Relaxed structures from a DFT study of Cr on Si's site at the perfect 60° dislocation in Si (Fd-3m)

They can include metastable forms and reference structures, such as a clean host or a free molecule. Learned potentials proposed many of the starting structures, and made any amorphous part.

The defect in the dipole's cell (CrSi575, charge -2, net moment 2 μB), relaxed in r2SCAN:
576
Lattice="18.2425 -18.9558 -1.0481 21.6862 18.9558 0.6063 0 0 15.3992" pbc="T T T"
Si 23.895 -0.387 -0.191
Si 26.059 0.449 -0.237
Si 17.626 -2.761 -0.062
Si 19.832 -16.201 0.01
Si 22.113 -15.395 0.022
Si 20.056 -6.715 0.05
Si 22.269 -5.914 0.048
Si 15.477 -3.598 0.006
Si 22.12 -3.547 -0.036
Si 24.334 -2.728 -0.018
Si 15.487 -15.437 0.065
Si 15.645 -13.085 0.133
Si 22.283 -13.028 0.071
Si 17.851 -12.251 0.088
Si 24.554 -12.26 0.111
Si 17.897 -9.89 0.106
Si 24.602 -9.865 0.108
Si 20.107 -9.08 0.081
Si 13.499 -6.836 0.145
Si 26.851 -6.632 0.12
Si 15.641 -5.951 0.086
Si 29.107 -3.261 0.132
Si 11.291 -3.179 0.142
Si 13.541 -9.155 0.175
Si 26.855 -9.06 0.166
Si 29.098 -5.725 0.184
Si 11.342 -9.89 0.341
Si 10.884 -0.93 0.329
Si 31.542 -2.601 0.374
Si 9.123 -6.145 0.479
Si 38.794 -0.429 0.515
Si 32.217 -0.279 0.469
Si 34.504 0.398 0.529
Si 6.907 -6.789 0.599
Si 9.135 -3.857 0.586
Si 34.953 2.731 0.723
Si 4.975 -2.741 0.754
Si 30.813 3.831 0.9
Si 33.031 6.758 0.883
Si 5.423 -0.406 0.969
Si 7.698 0.316 1.036
Si 1.139 0.416 0.974
Si 30.817 6.117 1.011
Si 8.398 2.624 1.133
Si 28.599 9.859 1.131
Si 28.703 3.014 1.278
Si 10.839 3.294 1.34
Si 10.843 5.749 1.295
Si 26.47 6.767 1.284
Si 13.086 9.066 1.314
Si 26.409 9.098 1.278
Si 24.294 13.067 1.343
Si 17.677 5.911 1.428
Si 24.309 5.929 1.376
Si 13.093 6.64 1.357
Si 19.89 6.707 1.422
Si 19.835 9.07 1.396
Si 15.34 9.866 1.374
Si 22.046 9.875 1.368
Si 22.088 12.235 1.392
Si 15.385 12.261 1.376
Si 17.657 13.021 1.414
Si 24.443 15.42 1.417
Si 29.213 0.749 1.486
Si 15.622 2.725 1.491
Si 22.32 2.747 1.523
Si 17.831 3.546 1.507
Si 24.473 3.578 1.451
Si 17.823 15.389 1.466
Si 20.105 16.187 1.477
Si 13.972 -0.458 1.673
Si 20.555 -0.409 1.714
Si 16.111 0.387 1.659
Si 22.738 0.407 1.714
Si 27.214 -0.292 1.798
Si 18.766 -15.401 1.947
Si 18.761 -3.564 1.878
Si 25.552 -3.495 1.944
Si 14.372 -2.809 1.925
Si 20.946 -2.757 1.866
Si 16.531 -16.243 1.97
Si 18.939 -13.04 2.002
Si 21.175 -12.234 1.997
Si 21.226 -9.867 2.006
Si 16.803 -9.096 2.037
Si 23.462 -9.074 2.023
Si 16.742 -6.742 2.011
Si 23.425 -6.695 1.986
Si 18.926 -5.925 1.967
Si 25.659 -5.878 2.023
Si 12.359 -3.908 2.046
Si 27.791 -2.608 2.005
Si 14.594 -12.261 2.07
Si 14.62 -9.925 2.096
Si 27.978 -9.912 2.11
Si 30.229 -6.605 2.132
Si 12.432 -6.191 2.122
Si 10.236 -9.167 2.303
Si 32.519 -5.874 2.251
Si 32.644 -3.488 2.291
Si 10.226 -6.866 2.365
Si 34.986 -2.761 2.357
Si 35.511 -0.433 2.447
Si 31.33 0.681 2.42
Si 5.858 -5.962 2.546
Si 8.114 -2.949 2.547
Si 37.776 0.375 2.464
Si 5.925 -3.633 2.646
Si 33.992 3.618 2.679
Si 10.837 -0.897 2.775
Si 31.791 2.951 2.775
Si 34.077 5.946 2.779
Si 2.182 -0.396 2.9
Si 4.466 0.414 2.937
Si 8.558 -0.665 2.957
Si 4.957 2.748 2.995
Si 29.718 6.824 2.974
Si 29.695 9.127 3.033
Si 7.3 3.473 3.06
Si 7.425 5.864 3.093
Si 27.559 6.01 3.206
Si 9.711 6.608 3.196
Si 11.963 9.915 3.219
Si 25.317 9.916 3.199
Si 25.341 12.249 3.246
Si 12.146 2.626 3.32
Si 27.654 3.675 3.276
Si 14.284 5.878 3.303
Si 16.519 6.692 3.34
Si 23.199 6.725 3.3
Si 16.478 9.071 3.307
Si 23.138 9.079 3.284
Si 18.717 9.858 3.321
Si 18.765 12.226 3.335
Si 21.003 13.028 3.328
Si 25.556 2.784 3.397
Si 14.393 3.495 3.379
Si 21.18 3.557 3.429
Si 21.013 5.915 3.35
Si 21.177 15.388 3.391
Si 23.416 16.225 3.369
Si 12.683 0.305 3.499
Si 18.996 2.749 3.452
Si 17.225 -0.422 3.624
Si 19.392 0.401 3.611
Si 23.902 -0.395 3.686
Si 26.06 0.472 3.686
Si 22.11 -3.553 3.814
Si 17.635 -2.765 3.793
Si 24.324 -2.739 3.836
Si 19.834 -16.199 3.862
Si 15.49 -15.437 3.911
Si 22.11 -15.388 3.872
Si 22.281 -13.024 3.921
Si 17.853 -12.253 3.938
Si 20.106 -9.083 3.93
Si 20.053 -6.719 3.897
Si 15.641 -5.956 3.941
Si 22.265 -5.92 3.897
Si 15.488 -3.601 3.85
Si 11.214 -2.998 3.856
Si 15.646 -13.081 3.976
Si 24.551 -12.258 3.959
Si 17.896 -9.892 3.955
Si 24.599 -9.866 3.957
Si 26.854 -9.067 4.016
Si 13.512 -6.873 4.049
Si 26.846 -6.642 3.972
Si 29.097 -5.754 4.035
Si 29.091 -3.305 3.986
Si 13.547 -9.184 4.053
Si 11.341 -9.907 4.195
Si 31.527 -2.647 4.213
Si 9.132 -6.096 4.317
Si 32.165 -0.332 4.323
Si 6.916 -6.753 4.441
Si 9.127 -3.796 4.411
Si 38.809 -0.438 4.377
Si 34.472 0.397 4.373
Si 4.998 -2.743 4.62
Si 34.951 2.732 4.574
Si 33.024 6.74 4.736
Si 1.129 0.419 4.823
Si 30.815 3.783 4.769
Si 5.52 -0.417 4.86
Si 30.808 6.082 4.86
Si 7.866 0.294 4.974
Si 8.43 2.63 4.994
Si 28.598 9.893 4.978
Si 10.848 5.753 5.149
Si 26.435 6.842 5.096
Si 26.396 9.156 5.106
Si 10.854 3.301 5.199
Si 24.3 5.942 5.223
Si 13.097 6.64 5.209
Si 13.088 9.066 5.165
Si 19.833 9.072 5.246
Si 15.343 9.86 5.227
Si 22.046 9.878 5.216
Si 22.089 12.239 5.243
Si 15.389 12.251 5.23
Si 24.299 13.063 5.196
Si 15.609 2.726 5.336
Si 28.721 2.963 5.251
Si 24.449 3.588 5.306
Si 17.673 5.909 5.278
Si 19.887 6.707 5.271
Si 17.66 13.013 5.267
Si 17.83 15.377 5.321
Si 24.456 15.419 5.277
Si 20.107 16.181 5.329
Si 22.3 2.754 5.368
Si 17.824 3.541 5.355
Si 13.839 -0.502 5.494
Si 16.006 0.377 5.491
Si 22.697 0.409 5.547
Si 20.538 -0.413 5.557
Si 18.76 -3.571 5.733
Si 20.942 -2.76 5.717
Si 27.25 -0.318 5.665
Si 16.53 -16.24 5.821
Si 18.767 -15.403 5.8
Si 21.175 -12.237 5.85
Si 23.42 -6.7 5.837
Si 18.93 -5.929 5.818
Si 12.287 -3.737 5.809
Si 25.543 -3.502 5.795
Si 14.375 -2.811 5.762
Si 18.939 -13.043 5.855
Si 14.604 -12.28 5.925
Si 21.223 -9.869 5.858
Si 16.805 -9.097 5.888
Si 23.461 -9.079 5.874
Si 16.747 -6.742 5.863
Si 12.385 -6.063 5.938
Si 25.654 -5.885 5.876
Si 27.791 -2.635 5.859
Si 14.634 -9.953 5.955
Si 27.978 -9.912 5.962
Si 30.231 -6.611 5.989
Si 10.241 -9.145 6.143
Si 32.52 -5.877 6.103
Si 32.644 -3.491 6.146
Si 10.218 -6.841 6.204
Si 34.988 -2.764 6.203
Si 35.499 -0.433 6.293
Si 37.772 0.377 6.31
Si 31.385 0.653 6.28
Si 5.874 -5.952 6.404
Si 8.176 -2.946 6.42
Si 29.098 0.887 6.388
Si 5.969 -3.621 6.511
Si 34.012 3.619 6.539
Si 31.821 2.942 6.641
Si 34.082 5.947 6.631
Si 2.158 -0.396 6.738
Si 4.423 0.424 6.751
Si 4.954 2.752 6.838
Si 29.713 6.85 6.807
Si 8.761 -0.721 6.914
Si 7.298 3.487 6.901
Si 7.423 5.872 6.939
Si 29.701 9.15 6.87
Si 27.506 6.171 7.027
Si 9.71 6.611 7.046
Si 27.58 3.887 7.055
Si 23.197 6.734 7.15
Si 23.139 9.087 7.133
Si 11.965 9.911 7.072
Si 25.322 9.919 7.06
Si 25.353 12.254 7.102
Si 12.15 2.596 7.179
Si 25.562 2.799 7.228
Si 14.392 3.485 7.234
Si 14.283 5.871 7.156
Si 21.012 5.917 7.201
Si 16.518 6.687 7.193
Si 16.478 9.067 7.161
Si 18.716 9.855 7.174
Si 18.763 12.223 7.191
Si 21.001 13.024 7.181
Si 21.168 15.383 7.244
Si 23.403 16.222 7.216
Si 18.989 2.749 7.3
Si 21.171 3.557 7.28
Si 17.209 -0.419 7.442
Si 12.75 0.28 7.425
Si 19.381 0.4 7.447
Si 23.82 -0.397 7.506
Si 25.96 0.447 7.484
Si 17.624 -2.761 7.638
Si 19.833 -16.203 7.717
Si 22.113 -15.396 7.726
Si 22.262 -5.921 7.749
Si 15.475 -3.598 7.706
Si 22.107 -3.555 7.664
Si 24.315 -2.733 7.683
Si 15.496 -15.44 7.77
Si 15.647 -13.088 7.836
Si 22.282 -13.03 7.773
Si 17.852 -12.253 7.789
Si 24.553 -12.263 7.813
Si 17.895 -9.893 7.807
Si 24.599 -9.869 7.809
Si 20.105 -9.083 7.782
Si 13.499 -6.834 7.844
Si 20.051 -6.72 7.75
Si 26.846 -6.642 7.823
Si 15.641 -5.951 7.786
Si 29.096 -3.298 7.843
Si 11.293 -3.176 7.842
Si 13.543 -9.152 7.874
Si 26.853 -9.067 7.868
Si 29.097 -5.752 7.889
Si 11.343 -9.882 8.039
Si 10.886 -0.927 8.029
Si 31.537 -2.633 8.066
Si 9.124 -6.139 8.179
Si 38.789 -0.431 8.243
Si 32.218 -0.323 8.208
Si 34.5 0.391 8.242
Si 6.907 -6.779 8.299
Si 9.136 -3.852 8.286
Si 34.963 2.726 8.431
Si 4.975 -2.742 8.455
Si 30.801 3.845 8.594
Si 33.032 6.768 8.578
Si 5.424 -0.407 8.669
Si 7.699 0.315 8.736
Si 1.136 0.413 8.688
Si 30.815 6.131 8.694
Si 29.044 0.931 8.845
Si 8.399 2.623 8.833
Si 28.596 9.871 8.833
Si 28.63 3.183 8.968
Si 10.84 3.293 9.04
Si 10.843 5.748 8.995
Si 26.428 6.841 8.991
Si 13.088 9.062 9.016
Si 26.39 9.152 8.981
Si 24.297 13.061 9.047
Si 24.446 3.591 9.141
Si 17.678 5.912 9.13
Si 24.292 5.943 9.072
Si 13.095 6.637 9.058
Si 19.891 6.708 9.124
Si 19.836 9.07 9.098
Si 15.342 9.862 9.079
Si 22.048 9.876 9.07
Si 22.089 12.234 9.094
Si 15.386 12.257 9.087
Si 17.658 13.018 9.121
Si 24.444 15.415 9.119
Si 15.622 2.726 9.192
Si 22.299 2.753 9.216
Si 17.831 3.547 9.209
Si 17.822 15.385 9.181
Si 20.104 16.185 9.185
Si 13.973 -0.456 9.376
Si 20.527 -0.411 9.414
Si 27.177 -0.28 9.431
Si 16.112 0.389 9.364
Si 22.697 0.411 9.413
Si 18.756 -3.567 9.579
Si 25.548 -3.486 9.642
Si 14.373 -2.808 9.626
Si 20.94 -2.757 9.567
Si 16.523 -16.245 9.681
Si 18.761 -15.402 9.652
Si 18.937 -13.041 9.705
Si 21.174 -12.234 9.699
Si 21.225 -9.866 9.707
Si 16.798 -9.1 9.737
Si 23.462 -9.073 9.723
Si 16.739 -6.746 9.712
Si 23.425 -6.693 9.686
Si 18.923 -5.927 9.668
Si 25.658 -5.873 9.724
Si 12.36 -3.905 9.746
Si 27.788 -2.594 9.7
Si 14.583 -12.268 9.767
Si 14.615 -9.93 9.795
Si 27.977 -9.914 9.812
Si 30.228 -6.614 9.841
Si 12.434 -6.188 9.822
Si 10.239 -9.16 10.002
Si 32.512 -5.867 9.958
Si 32.623 -3.476 10.012
Si 31.139 0.709 10.023
Si 10.228 -6.86 10.064
Si 34.968 -2.756 10.063
Si 8.115 -2.949 10.248
Si 35.446 -0.42 10.194
Si 37.736 0.378 10.182
Si 5.859 -5.962 10.25
Si 5.926 -3.633 10.348
Si 33.968 3.604 10.368
Si 10.838 -0.897 10.475
Si 31.762 2.936 10.459
Si 34.064 5.936 10.471
Si 2.189 -0.4 10.605
Si 4.471 0.412 10.639
Si 8.559 -0.665 10.657
Si 4.959 2.747 10.697
Si 29.721 6.833 10.666
Si 29.7 9.134 10.729
Si 7.301 3.472 10.761
Si 7.425 5.863 10.794
Si 27.537 6.095 10.892
Si 9.711 6.606 10.897
Si 11.964 9.909 10.921
Si 25.316 9.92 10.924
Si 12.147 2.626 11.021
Si 27.612 3.791 10.963
Si 14.286 5.878 11.005
Si 16.521 6.69 11.043
Si 23.2 6.726 11.008
Si 16.48 9.07 11.012
Si 23.138 9.08 10.988
Si 18.719 9.856 11.024
Si 18.767 12.223 11.04
Si 25.342 12.251 10.959
Si 21.006 13.025 11.031
Si 25.549 2.81 11.069
Si 14.394 3.494 11.082
Si 21.181 3.557 11.134
Si 21.014 5.916 11.055
Si 21.179 15.384 11.095
Si 23.419 16.22 11.072
Si 12.684 0.305 11.201
Si 18.997 2.749 11.155
Si 17.227 -0.422 11.331
Si 19.394 0.402 11.323
Si 26.057 0.497 11.338
Si 23.904 -0.38 11.352
Si 22.116 -3.547 11.513
Si 17.635 -2.766 11.495
Si 24.329 -2.723 11.535
Si 19.833 -16.199 11.562
Si 15.459 -15.442 11.61
Si 22.11 -15.387 11.572
Si 22.281 -13.023 11.621
Si 17.844 -12.255 11.638
Si 20.104 -9.082 11.63
Si 20.054 -6.717 11.597
Si 15.639 -5.958 11.642
Si 22.267 -5.914 11.597
Si 15.487 -3.602 11.551
Si 11.214 -2.998 11.556
Si 15.633 -13.086 11.676
Si 24.551 -12.257 11.659
Si 17.893 -9.894 11.655
Si 24.599 -9.865 11.657
Si 26.851 -9.064 11.716
Si 13.511 -6.877 11.748
Si 26.843 -6.64 11.673
Si 29.089 -5.751 11.733
Si 29.08 -3.304 11.686
Si 13.543 -9.189 11.753
Si 11.336 -9.917 11.892
Si 31.482 -2.602 11.915
Si 9.133 -6.097 12.018
Si 6.918 -6.759 12.143
Si 9.128 -3.797 12.112
Si 38.803 -0.436 12.075
Si 31.902 -0.235 12.068
Si 34.307 0.417 12.086
Si 5.001 -2.744 12.321
Si 34.909 2.728 12.277
Si 33.014 6.728 12.43
Si 1.127 0.42 12.519
Si 30.776 3.752 12.451
Si 30.803 6.052 12.542
Si 5.527 -0.419 12.561
Si 7.87 0.294 12.675
Si 8.432 2.63 12.694
Si 28.692 2.823 12.744
Si 28.604 9.887 12.681
Si 10.849 5.753 12.85
Si 26.454 6.823 12.836
Si 26.405 9.141 12.829
Si 10.855 3.301 12.899
Si 24.31 5.938 12.928
Si 13.098 6.641 12.91
Si 13.088 9.066 12.867
Si 19.835 9.068 12.949
Si 15.342 9.864 12.927
Si 22.048 9.875 12.922
Si 22.091 12.235 12.946
Si 15.386 12.257 12.933
Si 24.301 13.061 12.906
Si 15.612 2.725 13.039
Si 24.463 3.585 13.003
Si 17.675 5.907 12.981
Si 19.889 6.704 12.977
Si 17.658 13.016 12.966
Si 17.823 15.38 13.021
Si 24.46 15.417 12.981
Si 20.102 16.182 13.027
Si 22.313 2.755 13.071
Si 17.828 3.539 13.059
Si 13.84 -0.503 13.196
Si 27.325 -0.219 13.241
Si 16.008 0.376 13.196
Si 22.739 0.414 13.247
Si 20.57 -0.408 13.261
Si 18.765 -3.568 13.433
Si 20.949 -2.757 13.418
Si 16.516 -16.238 13.514
Si 18.758 -15.402 13.495
Si 21.174 -12.234 13.548
Si 23.429 -6.688 13.536
Si 18.932 -5.928 13.518
Si 12.287 -3.741 13.51
Si 25.57 -3.468 13.49
Si 14.374 -2.813 13.463
Si 27.807 -2.557 13.542
Si 18.935 -13.041 13.552
Si 14.589 -12.286 13.625
Si 21.226 -9.865 13.557
Si 16.801 -9.099 13.587
Si 23.463 -9.071 13.573
Si 16.748 -6.743 13.562
Si 12.384 -6.067 13.638
Si 25.663 -5.861 13.575
Si 14.629 -9.958 13.655
Si 27.978 -9.908 13.661
Si 30.227 -6.6 13.688
Si 10.241 -9.154 13.842
Si 32.513 -5.855 13.797
Si 32.625 -3.461 13.839
Si 10.218 -6.849 13.903
Si 34.974 -2.75 13.896
Si 35.454 -0.413 13.959
Si 37.744 0.382 13.99
Si 5.876 -5.956 14.105
Si 8.176 -2.948 14.121
Si 31.026 0.683 14.105
Si 5.97 -3.624 14.212
Si 33.959 3.605 14.24
Si 31.763 2.907 14.34
Si 34.066 5.932 14.33
Si 2.163 -0.394 14.429
Si 4.428 0.425 14.447
Si 4.957 2.753 14.536
Si 29.739 6.828 14.504
Si 8.76 -0.723 14.615
Cr 28.684 1.213 14.552
Si 7.3 3.488 14.6
Si 7.424 5.874 14.638
Si 29.703 9.132 14.57
Si 27.667 3.744 14.698
Si 27.57 6.056 14.729
Si 9.71 6.614 14.745
Si 23.144 9.08 14.837
Si 11.963 9.919 14.771
Si 25.33 9.905 14.775
Si 25.357 12.244 14.81
Si 12.15 2.595 14.879
Si 25.585 2.793 14.928
Si 14.391 3.484 14.934
Si 14.282 5.87 14.856
Si 21.019 5.913 14.904
Si 16.516 6.687 14.892
Si 23.206 6.726 14.856
Si 16.477 9.067 14.859
Si 18.715 9.855 14.873
Si 18.763 12.222 14.887
Si 21 13.024 14.879
Si 21.169 15.383 14.939
Si 23.403 16.226 14.913
Si 19 2.747 15.004
Si 21.186 3.553 14.985
Si 17.221 -0.418 15.142
Si 12.747 0.278 15.125
Si 19.399 0.4 15.148
